Computed values

PBE-D3 run on ATO framework of SiO₂ with NH at 8 bridging sites finished: refraction index = 1.548, relative static permittivity εr(0) = 4.20, ρ_calc = 2.03 g/cm³
The DFT code (rVV10) run on TON-SiO₂ (12 –CH₂– linkers) finished: refraction index = 1.625, relative static permittivity εr(0) = 3.96, ρ_calc = 1.69 g/cm³
The DFT code (rVV10) run on TON-SiGeO₄ (1 –CH₂– linkers) finished: refraction index = 1.542, relative static permittivity εr(0) = 4.29, ρ_calc = 2.57 g/cm³
r2SCAN, of the electrons alone, at long wavelengths run on ScGaO₃ (scandium gallium oxide) (P6₃/mmc) finished: optical refractive index = 2.030, optical anisotropy Δn = 0.049
The DFT code (rVV10) run on 2-CN-substituted Mg-based ZIF with N at ring positions 4 and 5 finished: refraction index = 1.260, ρ_calc = 0.761 g/cm³
r2SCAN, of the electrons alone run on Ra₂SrTeO₆ (Fm3̄m) finished: optical refractive index = 1.918, optical anisotropy Δn = 0.000
r2SCAN+U, of the electrons alone, at long wavelengths run on Bi₂CoAlO₆ (bismuth cobalt aluminum oxide) (R3) finished: optical refractive index = 2.558, optical anisotropy Δn = 0.075
r2SCAN, of the electrons alone, at long wavelengths run on Rb3WO4F (I4/mcm) finished: optical refractive index = 1.578, optical anisotropy Δn = 0.009
r2SCAN, of the electrons alone run on CuKrI (P4/nmm) finished: optical refractive index = 1.837, optical anisotropy Δn = 0.272
r2SCAN, of the electrons alone, at long wavelengths run on BeSiN₂ (Pna2₁) finished: optical refractive index = 2.056, optical anisotropy Δn = 0.045
The DFT code (rVV10) run on Mg ZIF with F at position 2 and F at 4 and 5 finished: refraction index = 1.259, relative static permittivity εr(0) = 1.88, ρ_calc = 1.03 g/cm³
r2SCAN, of the electrons alone, at long wavelengths run on ScAlO3 (R3c) finished: optical refractive index = 1.976, optical anisotropy Δn = 0.058